When gaseous GeMe2(tBu) (name: (tert-butyl)dimethylgermanium) is calculated with G0W0@ωB97X-D3(BJ)//ωB97X-D3(BJ) (remark: not checked against measurements), the EB of occupied level 7 (numbered from the HOMO, degenerate levels grouped) is 13.1 eV, the EB of occupied level 8 (numbered from the HOMO, degenerate levels grouped) is 13.6 eV, the EB of occupied level 9 (numbered from the HOMO, degenerate levels grouped) is 13.9 eV, the EB of occupied level 10 (numbered from the HOMO, degenerate levels grouped) is 14.4 eV, the EB of occupied level 11 (numbered from the HOMO, degenerate levels grouped) is 14.9 eV and the EB of occupied level 12 (numbered from the HOMO, degenerate levels grouped) is 15.0 eV.
When an N atom (in a molecule with no bond to the surface; bonded to 2 C and Si) of intact adsorbed SiMe3(NEt2) on (0001) surface of ruthenium with every fcc hollow occupied by one hydrogen atom (adsorbate coverage of 0.99 per nm²) is calculated with r2SCAN on r2SCAN+rVV10 geometries (remark: at best metastable, as a reacted form is lower; the hole is probably overscreened in this small cell), the atoms-in-molecules (AIM) charge on N with the core vacancy present and its charge counted is -1.34 e and the gain in QTAIM electron population of the adsorbate due to the core hole (exaggerates the charge transfer) is 0.23.
When an ordered monolayer of the sulfonic acid C10H5F17O3S (R-SO3H → RSO3* + ½ H2, R = 1H,1H,2H,2H-perfluorodecyl) on pristine Mo(110) (grafting density 3.58 molecules/nm², 1 per simulation cell) is calculated with rev-vdW-DF2 (remark: this kind of calculation missed its lab check), the d_SAM (top uncoated-surface atom to top adsorbate atom, excl. H) is 15.5 Å.
We ran r2SCAN meta-GGA on Si on Hf's site next to interstitial H in HfSiO4 (I41/amd) (charge -1, atom: Si with 1 H at 1.40 Å and 3 O at 1.67 to 1.72 Å, part of the defect) and found that its QTAIM atomic charge of Si in the ground state is 2.98 e and its Si Bader charge variation ΔQ with respect to the perfect lattice is -0.21 e.
When a bilayer of BiTeBr (Te-Bi-Br from the bottom) on BiTeBr (Br-Bi-Te from the bottom) in AcB CbA stacking (sites labeled bottom to top, uppercase for anions and lowercase for cations) is calculated with optB86b-vdW (remark: not checked against measurements), the rigid-layer shear mode frequency is 11.3 cm-1 and the wavenumber of the rigid-layer breathing mode is 23.4 cm-1.
When Ge on Ga's site with added H near the interface of Si3N4 on the polar faces of GaN (at a depth of 3.2 Å in GaN, measured from interface 1 between its Ga face (0001) and Si3N4) is calculated with HSE06 hybrid DFT (remark: one site in one model; not checked against measurements), the hydrogen binding energy (> 0 if bound) relative to the interstitial 4.9 Å within GaN, EF at the CBM of GaN is 0.80 eV.
We ran optB88-vdW//rev-vdW-DF2 on the reaction Ru(chd)(CO)3* → Ru(chd)(CO)2* + CO* on Ru/Si-terminated CsCl-type RuSi(110) precovered with 12.9 Si per nm² (1.7 nm² cell, chd: 1,3-cyclohexadiene) (remark: the same calculation in rev-vdW-DF2 missed its lab check on clean surfaces' barriers; the clean surface was searched harder than the layer; it binds differently on the clean surface) and found that its coverage-induced shift of the transition-state energy from its clean-surface value, both relative to the gas phase is 1.62 eV.
When Si substituting for Ni at the coincidence interface of Si-terminated NiSi2(111) with Ta-terminated WC-type TaN(0001) (interface supercell with 7:12 surface cells, twist 10.9°, TaN strain components -1% and -1%, 1 antisite atom per 0.88 nm²) is calculated with r2SCAN meta-GGA (remark: this method missed its lab check; an idealized interface, with no sites tried inside the TaN; the host has moments that may be an artifact; the conductor would break within itself first), the per-antisite change in the ideal work of separation (Rice–Wang), TaN fracture surface, negative if embrittling is -0.44 eV and the change in W_sep per unit area, antisite on the TaN side after fracture is -0.08 J/m^2.
We ran LAK on r2SCAN geometries on an In atom (bonded to 5 O at 2.05 to 2.29 Å) in amorphous ternary oxide containing indium and gallium in a mole ratio of 1 to 2 (defect-free, melt-quenched sample 8) (remark: such values missed their lab check, which had only other elements; a learned potential made the glass) and found that its C_Q (e²qQ/h) of ¹¹⁵In is -95 MHz.
We ran rev-vdW-DF2//r2SCAN+rVV10 on the etch step *InF2 + HF(g) → *InF2-F + H (on 1 O), where F is shared with In and In (HF splitting its H-F bond; once the site has reacted with 2 HF) on bixbyite-structured In2O3 (111) surface without adsorbates (1.78 nm² surface cell) (remark: not checked against measurements; an adsorbed atom ends beneath the surface; other bonds change too) and found that its lowest-energy-product ΔE for the same dissociation, from separated reactants, bonding may differ from the equation is -0.48 eV.
We ran r2SCAN+rVV10 on the etch step *Ga + *OH + HF(g) + NH3(g) → *Ga-F + H2O(g) + NH3(g) (HF turning OH into H2O, with NH3 as the proton's relay) on slab of GaN(0001) passivated with OH on ¾ of its uppermost Ga atoms and H2O on the remaining ¼ (1.05 nm² surface cell) (remark: the polar slab has an unscreened field; the surface is metastable, as it has a lower form) and found that its Ga-F distance in the product between the atoms that were meant to bond is 3.45 Å.
When gold volume diffusion in crystalline fcc rhodium is calculated with r2SCAN meta-GGA (remark: this method missed its lab check), the energy penalty for substitutional occupancy by Au relative to its most stable state there is 0.00 eV and the relative energy of the substitutional Au–vacancy pair on Rh sites, referenced to the most stable Au state there is 1.56 eV.
We ran r2SCAN meta-GGA on a Se-site vacancy in zinc-blende ZnSe (F-43m, cubic) (charge +2, atom: Zn with 3 Se at 2.37 Å, 3.1 Å from the defect) and found that its QTAIM atomic charge of Zn in the ground state is 0.77 e and its Zn Bader charge variation ΔQ with respect to the perfect lattice is -0.03 e.
We ran rev-vdW-DF2 on an ordered monolayer of the sulfonic acid C4H10O3S (R-SO3H → RSO3* + H*, R = butyl, H* on a surface anion) on unmodified AlN (10-10) surface (grafting density 4.32 molecules/nm², 2 per simulation cell) (remark: this kind of calculation missed its lab check) and found that its d_SAM (top uncoated-surface atom to top adsorbate atom, excl. H) is 7.2 Å.
We ran r2SCAN ΔSCF on r2SCAN+rVV10 geometries on a Ti atom (in C6H18N3Ti; bonded to 3 N, and to 3 Ir of the surface) of the adsorbed product of the step Ti(NMe2)4 → Ti(NMe2)3* + NMe2* on pristine Ir(111) (adsorbate coverage of 0.98 per nm²) (remark: its lab check passed, but had no case like this; its calibration, in a metal, may not carry over; the product may have lower forms; less sure for a transition metal in a compound) and found that its EB(Ti 2p3/2) (EF = 0, calibrated to one experimental line) is 454.83 eV.
We ran r2SCAN ΔSCF on r2SCAN+rVV10 geometries on a Cl atom (in Cl3Si; bonded to Si) of the adsorbed product of the step SiCl4 → SiCl3* + Cl* on pristine W(110) (adsorbate coverage of 0.88 per nm²) (remark: not checked against measurements; the product may have lower forms; a charge-transfer final state, so the main line may lie higher) and found that its BE(Cl 2p3/2) + Φ(adsorbate-free surface) − BE(Cl 2p3/2, Cl bonded to Si in SiCl4 gas) is -2.75 eV and its Cl 2p3/2 BE shift due to final-state effects, referenced to Cl bound to Si in SiCl4 vapor (WF of the adsorbate-free surface added to the BE) is -2.39 eV.